DFT results

[PBEsol ΔSCF on r2SCAN+rVV10 geometries] hydroxylated (-111) surface of monoclinic HfO2 with 2.3 terminal and 2.3 bridging OH groups per nm², Hf atom (in Cl2HHfO; bonded to O and 2 Cl, and to 3 O of the surface) of the adsorbed product of the step O-HfCl3* + H2O → O-HfCl2(OH)* + HCl (earlier: HfCl4 binds at O-H and loses Cl as HCl), θ = 0.76 nm⁻² (remark: its lab check passed, but had no case like this; the product may have lower forms; less sure for a transition metal in a compound): binding energy offset of the hafnium 4f7/2 photoemission peak from the substrate's own peak = 0.48 eV